the transition state of the gas-phase ligand exchange Sc(Me-amd)Cp2 + SiH2Cl2 → ScCp2Cl + SiH2ClN(C(CH3)(NCH3))(CH3), singlet path, step 2 of 2; Me-amd: N,N'-dimethylacetamidinate by ωB97X-D3(BJ) -> Sc-N distance (bond that the reaction breaks) 2.25 Å, Sc-N Mayer bond order (bond that the reaction breaks) 0.46, Si-Cl distance (bond that the reaction breaks) 2.40 Å, Si-Cl Mayer bond order (bond that the reaction breaks) 0.57, Sc-Cl distance (bond that the reaction forms) 2.51 Å, Sc-Cl Mayer bond order (bond that the reaction forms) 0.62